Calculated properties

r2SCAN gives AlRb<sub>5</sub>O<sub>4</sub> (P2<sub>1</sub>/c, monoclinic) (temperature: 100) a lattice thermal conductivity along the c axis at 100 K (BTE, r2SCAN) of 1.11 W/m·K.